Calculated properties

According to GGA-PBE, tetragonal NaAg₂SbS₄ in I4̄2m (at 2 gigapascals) has a relative volume variation of -4.778 %.